Computed values

1. Sc4CSeS2 (space group I4/mmm): HSE enthalpy of formation -1.66 eV atom⁻¹